surface step Rh(CH₂CHCH₂)(CO)₂* + O* → Rh(CH₂CHCH)(CO)₂* + OH* on the (211) face of rhodium by harmonic transition-state theory on rev-vdW-DF2 (remark: this method missed its lab check on barriers) -> log10(kf/s⁻¹) at 200 °C, per site at unit coverages -1.3, log10(kf/s⁻¹) at 300 °C, per site at unit coverages 1.2, log10(kf/s⁻¹) at 400 °C, per site at unit coverages 3.0, base-10 logarithm of the per-site reverse rate constant in s⁻¹ at 300 °C and unit coverages -0.5
amorphous Si₃N₄ surface with 4.3 NH₂ nm⁻² and 4.3 NH nm⁻², reaction N-H* + WOCl4 → N-WCl4(OH)*, lateral cell area 1.16 nm², under 10 Pa of gas by transition-state theory on optB88-vdW//r2SCAN+rVV10 (remark: r2SCAN+rVV10 missed its lab check on sticking probabilities; includes a surface proton's move; its edge-sharing tetrahedra may be unusually reactive; one patch of a glass that a learned potential made; other bonds change too; the product can fall back, so it assumes a further step that takes 1 s; the slab has a lower form) -> log10(r_net / s⁻¹) per site at 150 °C, competing reactions neglected -4.8, log10(r_net / s⁻¹) per site at 250 °C, competing reactions neglected -3.8, log10(r_net / s⁻¹) per site at 350 °C, competing reactions neglected -3.2, log10(r_net / s⁻¹) per site at 450 °C, competing reactions neglected -4.1
Ga₂O₃ in the amorphous state, Ga atom (neighbours O at 1.86, 1.87, 1.92, 1.92 and 2.23 Å; nearest metal Ga at 2.99 Å; 4.56 Å from the defect) at an O vacancy (charge +1; the missing O was bonded to 3 Ga; nearest metals Ga at 1.9 Å, Ga at 2.2 Å, Ga at 2.3 Å, Ga at 3.3 Å and Ga at 3.4 Å) by LAK on r2SCAN geometries (remark: a learned potential made the glass; this form is never the stable one in HSE06) -> Ns↑ − Ns↓ in the atom's PAW sphere 0.001 electrons, p-electron spin moment of the atom within its PAW sphere 0.000 electrons, d-orbital spin population in the atom's PAW sphere 0.000 electrons
amorphous InGaZnO4, O atom (bonded to 1 In, 1 Ga and 1 Zn; 3.38 Å from the defect) at interstitial H (charge -1; as a hydroxyl; nearest metals Ga at 2.5 Å, Ga at 2.5 Å, Zn at 2.6 Å, Zn at 3.0 Å and In at 3.3 Å) by HSE06 on r2SCAN geometries (remark: such values missed their lab check; a learned potential made the glass; it may ionize in a larger cell; metals trap two of the electrons, and in HSE06 such forms are almost never as stable as charge +1; includes a lasting rearrangement of the glass) -> C_Q (e²qQ/h) of ¹⁷O 5.41 MHz
monoclinic hafnium oxide, Te_O defect, charge 0, on the O site with 3 Hf at 2.04 to 2.14 Å, atom: O with 3 Hf at 2.03 to 2.38 Å, 2.8 Å from the defect by PBEsol ΔSCF on r2SCAN geometries (remark: such values missed their lab check) -> O 1s binding energy shift with respect to the corresponding site in the pristine bulk -0.53 eV, O 1s core-level shift with respect to the site-averaged pristine bulk value -0.77 eV
interstitial oxygen in amorphous gallium zinc oxide (Ga:Zn = 1:1), at a site where it rests at charge 0 as a peroxide ion, with O bonded to Zn at 1.99 Å, Ga at 2.01 Å, and O bonded to Ga at 1.89 Å by HSE06 hybrid DFT (remark: a learned potential made the glass; not checked against measurements, and a related check on crystals missed; a single hole may be bound too weakly; one site in one model; includes a lasting rearrangement of the glass) -> effective Hubbard correlation energy U of the defect -0.51 eV
orthorhombic Al₆Fe (space group Cmcm), r2SCAN-relaxed structure, b < a < c by LAK -> product of bulk resistivity and electron mean free path for current along a, with constant mean free path 63.3 ×10⁻¹⁶ Ω m², ρλ along the b axis at constant λ 16.4 ×10⁻¹⁶ Ω m², ρ₀λ product along c (constant mean free path approximation) 18.5 ×10⁻¹⁶ Ω m², resistivity times electron mean free path (same λ for all states, from the directional mean of the conductivity) 22.9 ×10⁻¹⁶ Ω m²
pristine bixbyite Y₂O₃(111) surface, reaction YCl3* + pyridine(g) → YCl3(py)* (py = pyridine) at a top Y atom (originally bonded to 5 O), cell area 1.94 nm² by ωB97M-V//r2SCAN+rVV10 (remark: not checked against measurements; a state may be metastable) -> reaction energy for uptake of the ligand -0.04 eV
W(110) with adsorbed H₂S and no other surface species or termination layer, coverage 0.88 per nm², reacted: split into S (on W) and 2 × H (on W), 2 S-H bonds opened by rev-vdW-DF2 (remark: the same calculation in r2SCAN+rVV10 missed its lab check; other products may be lower) -> reactive adsorption energy from the gas (negative if exothermic) -4.59 eV
free pair of neutral magnesium and rhenium atoms, head-on impact, CM-frame energies, lowest electronic state obtained by scalar-relativistic Hartree-Fock (remark: not checked against measurements) -> distance of closest approach at 300 eV 0.772 Å, distance of closest approach at 1000 eV 0.544 Å, distance of closest approach at 3000 eV 0.3756 Å
N(CH₃)₂(ad) → CH₃NCH₂(ad) + H(ad) on β-Mo₂N(001) (Mo/N-terminated) by RPBE//rev-vdW-DF2 (remark: not checked against measurements) -> reaction energy at infinite separation of the adsorbed species -0.36 eV
gaseous MoCl5(NMe3)⁻, triplet, anion of: pentachloro(trimethylamine)molybdenum by ωB97X-D3(BJ) -> Hirshfeld charge of the molybdenum atom 0.55 e, lowest Hirshfeld (stockholder) charge at any one chlorine centre -0.34 e, highest Hirshfeld charge on any Cl atom -0.30 e, Hirshfeld charge on the trimethylamine ligand -0.02 e, Hirshfeld spin population on the Mo atom 1.63, lowest Hirshfeld atomic spin density among the Cl atoms 0.05
aqueous cleavage of the Si-O bond of Si(C3H7)(OH)2-OSiH3 (a cluster model of a low-k film or a silane's monolayer) by acid hydrolysis with H3O⁺, 3 added explicit waters, c(etchant) = 1 mol/L, along the associative path by ωB97M-V/C-PCM//B3LYP-D4 (remark: this method missed its lab check; the change with temperature is unreliable; probably too high, as the hydronium must stay beside the bond) -> log10(k_Eyring/s⁻¹) per bond at 80 °C with 1 mol/L etchant -2.0, log10(k_Eyring/s⁻¹) per bond at 160 °C with 1 mol/L etchant -1.2
surface reaction SiH₄(ads) + F(ads) → SiH₃(ads) + HF(ads) on Mo(110) bearing 10.7 preadsorbed F per nm², A = 1.12 nm² by harmonic transition-state theory on r2SCAN+rVV10//rev-vdW-DF2 (remark: the same calculation in rev-vdW-DF2 missed its lab check on clean surfaces' barriers; an adsorbed state may be short-lived; the layer rearranges into a higher form than its reference, and a lower one may exist; the layer has a lower arrangement that the search missed; the barrier may be too high, as the path starts above the reactants' lowest state; only an estimate, as no saddle converged) -> base-10 logarithm of the per-site reverse rate constant in s⁻¹ at 300 °C and unit coverages -1.7
the reaction Ir(C2H4)(Cp)* → Ir(C2H4)* + (Cp)* on Si-terminated IrSi(011) (axes b < a < c) by harmonic transition-state theory on r2SCAN+rVV10//rev-vdW-DF2 (remark: the same calculation in rev-vdW-DF2 missed its lab check on barriers) -> log10 k_fwd (s⁻¹) at 200 °C 7.1, log10 k_fwd (s⁻¹) at 300 °C 8.1, log10 k_fwd (s⁻¹) at 400 °C 8.8, base-10 logarithm of the per-site reverse rate constant in s⁻¹ at 300 °C and unit coverages 6.7
the reaction CH3CNCH3* → CH3NCCH2* + H* on Al-terminated RuAl(100) by r2SCAN+rVV10//rev-vdW-DF2 (remark: not checked against measurements) -> reaction energy at infinite separation of the adsorbed species 0.39 eV
tetragonal molybdenum disilicide (MoSi₂) (space group I4/mmm), Mg_Mo defect by r2SCAN meta-GGA -> point-defect relaxation volume from a 225-site supercell calculation 6.0 Å³, d_min(defect–Si) 2.67 Å, Bader charge on the Mg point-defect atom 1.63 e
silicon (100)-(2×1) surface passivated with one NH₂ and one H per dimer, NH₂ groups in a line on one side of the dimer row, reaction N-H* + MoO2Cl2 → N-MoO2Cl* + HCl (first ligand exchange), surface supercell of 1.18 nm² by r2SCAN+rVV10 (remark: not checked against measurements) -> adsorption energy of the reactant before it reacts (negative values mean binding) -1.19 eV, reaction energy ΔE, separated reactants → separated products -0.01 eV, energy of the adsorbed products relative to the separated reactants, before desorption -0.92 eV, desorption energy of the gaseous product 0.91 eV
sapphire (alumina), Si_Al defect, charge -1, C3 symmetry, atom: the defect's Si, with 3 O as neighbours by HSE06 at r2SCAN's lattice -> largest wavenumber from the one-atom partial Hessian (rest of the lattice frozen) 566 1/cm
sinoite (disilicon dinitride oxide), P_Si-Hᵢ associate, charge -1, spin 1/2, about C1 symmetry, nucleus: Si with 1 O at 1.62 Å and 3 N at 1.73 to 1.74 Å, 3.11 Å from the atom with the most spin by HSE06 hybrid DFT (remark: this charge is never the stable one; the isotropic part lacks core polarization) -> A_iso(²⁹Si) -18.3 MHz, silicon-29 dipolar hyperfine coupling constant (A∥ − A_iso)/2 -1.61 MHz
hexagonal HgPdLa (space group P-62m), at the r2SCAN equilibrium geometry by DFT (PBEsol) -> Sharvin conductance per unit area through the (0001) plane 0.532 ×10¹⁵ S/m², Sharvin conductance per unit area through the (10-10) plane 0.362 ×10¹⁵ S/m², Sharvin conductance per unit area through the (11-20) plane 0.364 ×10¹⁵ S/m², Sharvin conductance per unit area through the (10-11) plane 0.509 ×10¹⁵ S/m²
substitutional nitrogen impurity (N_O) in an amorphous oxide of Ga and Zn in the atomic ratio 2:1, on a host O site, original nearest neighbours Ga (1.82 Å), Ga (1.84 Å) and Zn (1.95 Å) by r2SCAN meta-GGA (remark: a learned potential made the glass; not checked against measurements, and a related check on crystals missed; one site in one model) -> transition level ε(+/-) measured from the VBM 1.00 eV
TaN(100) (cubic, clean, distorted), Cl atom (bonded to Ta of the surface) of reacted HCl (split into Cl (on Ta) and H (on Ta)), adsorbed at an areal density of 0.65/nm² by PBEsol ΔSCF on r2SCAN+rVV10 geometries (remark: not checked against measurements; the thin slab distorts; the surface is metastable, as it has a lower form; the slab is probably too thin, so it may be 0.4 eV off; other products may be lower) -> Cl 2p3/2 binding energy shift relative to Cl bonded to H in gas-phase HCl (work function of the adsorbate-free surface added) -5.52 eV
amorphous In-Ga oxide (In:Ga = 3:1), Ga atom (bonded to 4 O; 3.98 Å from the defect) at an O vacancy holding one H (charge -1; as H on metal; the missing O was bonded to 2 In and 1 Ga; nearest metals In at 2.0 Å, In at 2.0 Å, In at 3.4 Å, In at 3.4 Å and In at 3.5 Å) by r2SCAN meta-GGA (remark: such values missed their lab check; a learned potential made the glass; metals trap two of the electrons, and in HSE06 such forms are almost never as stable as charge +1) -> gallium-71 quadrupolar coupling C_Q 14.9 MHz, EFG tensor asymmetry 0.80
a-InGaO (In:Ga = 1:2), O atom (neighbours Ga at 1.85 Å (which has 3 O), In at 2.11 Å (6 O), Ga at 2.14 Å (6 O), In at 2.27 Å (6 O); 3.99 Å from the defect) at an O vacancy holding one H (charge 0; as H on metal; the missing O was bonded to 1 In and 2 Ga; nearest metals Ga at 1.6 Å, Ga at 1.7 Å, In at 2.9 Å, Ga at 3.1 Å and Ga at 3.2 Å) by HSE06 on r2SCAN geometries (remark: not checked against measurements; a learned potential made the glass; this form is never the stable one in HSE06) -> isotropic hyperfine interaction constant of the ¹⁷O nucleus -34.7 MHz, smallest-magnitude principal component of the oxygen-17 hyperfine interaction -23.7 MHz, intermediate-magnitude principal value of the ¹⁷O hyperfine tensor -24.0 MHz, largest-magnitude principal value of the ¹⁷O hyperfine tensor -56.4 MHz
gas-phase dissociative ionization e⁻ + SiF3(hfac) → SiF3⁺ + hfac + 2 e⁻, hfac: hexafluoroacetylacetonato by B2GP-PLYP-D3(BJ)//ωB97X-D3(BJ) (remark: not checked against measurements) -> 0 K thermochemical threshold energy 13.86 eV
wurtzite-phase Al₀.₇₅Sc₀.₂₅N (0001) layer between two grounded N-terminated ZrN (111) contacts, monodomain film with 8 cation planes, chemically ordered with the minority cation in zigzag chains, lattice mismatch taken up by straining the rocksalt ZrN by PBEsol on r2SCAN+rVV10 geometries (remark: the same calculation in r2SCAN+rVV10 missed its lab check; an electrode reconstructed; an interface reacted; includes any change in the interface's bonding) -> electron barrier change ΔΦn upon polarization switching (away from the electrode minus toward it) 0.50 eV
C (space group Fd-3m), B on C's site, neutral, 1 unpaired electron, 1e20 defects/cm³ by PBEsol (partly with r2SCAN force constants) + T-matrix and Boltzmann transport (remark: the same calculation in r2SCAN missed its lab check; leaves out scattering by the defect's spin or reorientation; the change in the bonds probably reaches beyond the atoms calculated; rough, as its electronic state depends on the k-points; the force constants are rough; sensitive to a small gap between the defect's levels) -> mean phonon relaxation rate due to defect scattering at 4 THz 0.23 ns⁻¹, mean phonon relaxation rate due to defect scattering at 6 THz 1.0 ns⁻¹, mean phonon relaxation rate due to defect scattering at 8 THz 2.9 ns⁻¹, mean phonon relaxation rate due to defect scattering at 12 THz 14 ns⁻¹, mean phonon relaxation rate due to defect scattering at 16 THz 73 ns⁻¹, mean phonon relaxation rate due to defect scattering at 24 THz 44 ns⁻¹
hexagonal cobalt (Co) (space group P6₃/mmc), (0001) cleavage with Fe replacing Co atoms at the fracture plane, Fe areal density 4.78 nm⁻², i.e. 1 per 4 in-plane primitive cells, uncharged cell, interlayer spacing 1.98 Å at the cut by RPBE on rescaled PBEsol geometries (remark: not checked against measurements) -> change in rigid work of separation per Fe atom relative to the pure crystal -0.02 eV, σ_max of the rigid traction–separation curve (estimated at the PBEsol peak position) 28.7 GPa, relative change in peak traction with respect to the pure crystal, estimated at the PBEsol peak opening -0.7 %
AlH(acac) adsorbed on Al-terminated θ-CuAl2(001), acac: acetylacetonate by r2SCAN+rVV10//rev-vdW-DF2 (remark: the same calculation in rev-vdW-DF2 missed its lab check; the surface itself rearranges) -> E_f (vs. Al(s), CH₄(g), H₂O(g), H₂(g)) 2.79 eV
the gas-phase reaction [ZnCl(OiPr)]2 → 2 ZnCl(OiPr) by r2SCAN-D4//PBE0-D3(BJ) (remark: not checked against measurements) -> dissociation enthalpy at 298 K 185.5 kJ/mol
B adatom on Ru(0001), most favorable site, 1.7 B atoms nm⁻² by r2SCAN+rVV10 on rescaled rev-vdW-DF2 geometries (remark: the same calculation in rev-vdW-DF2 missed its lab check on pure metals) -> boron adsorption energy ΔE_ads referenced to BH₃(g) − 3/2 H₂(g) (negative values are exothermic) -1.15 eV